## GeOSi$_{3}$(0001) surface [P3, No. 143]
DFT-r2SCAN results
remark: may be polar
surface formation energy: 1.54 J/m2

## Cu$_{2}$SeSnTe$_{3}$Zn(001) surface [Cm, No. 8]
r2SCAN+rVV10 results
surface formation energy: 0.46 J/m2

## Hf$_{2}$N$_{5}$YZr(131) surface [Cmcm, No. 63]
DFT-r2SCAN results
surface formation energy: 1.74 J/m2

## BiSc$_{2}$Sn$_{3}$(001) surface [I4$_{1}$/amd, No. 141], another cut
DFT-r2SCAN results
surface formation energy: 0.62 J/m2

## 2H-AlAuO$_{2}$(21$\bar{3}$0) surface [P6$_{3}$/mmc, No. 194]
r2SCAN+rVV10 results
surface formation energy: 1.58 J/m2

## Cs$_{3}$Cu$_{8}$Sb$_{4}$(001) surface [C2/m, No. 12]
r2SCAN+rVV10 results
surface formation energy: 0.15 J/m2

## double perovskite CrMn$_{2}$O$_{6}$Sb(011) surface
r2SCAN+U results
surface formation energy: 1.24 J/m2

## GePt$_{8}$(411) surface [I4/mmm, No. 139]
DFT-r2SCAN results
surface formation energy: 1.66 J/m2

## Cu$_{5}$LiNb$_{2}$S$_{8}$(001) surface [I$\bar{4}$m2, No. 119]
DFT-r2SCAN results
surface formation energy: 0.38 J/m2

## MoB4 [R-3m], (10-17) surface
r2SCAN+rVV10 results
surface formation energy: 2.91 J/m2

## CsAu (cesium auride) [Fm$\bar{3}$m, No. 225], (210) surface
r2SCAN+rVV10 results
surface formation energy: 0.24 J/m2

## NbRe$_{4}$V$_{3}$(102) surface [I4/mmm, No. 139]
DFT-r2SCAN results
surface formation energy: 3.54 J/m2

## CaO$_{6}$Sr$_{3}$Zr(11$\bar{2}$0) surface [R$\bar{3}$c, No. 167]
DFT-r2SCAN results
surface formation energy: 0.92 J/m2

## Mg6Zn5In2Sb2O18F2 [I-4], (101) surface
DFT-r2SCAN results
remark: may be polar
surface formation energy: 1.48 J/m2

## Cu2HfI6 [P-3], (20-21) surface
r2SCAN+rVV10 results
surface formation energy: 0.14 J/m2

## CoP$_{2}$Ru(102) surface [Pmc2$_{1}$, No. 26], no spin
DFT-r2SCAN results
surface formation energy: 1.49 J/m2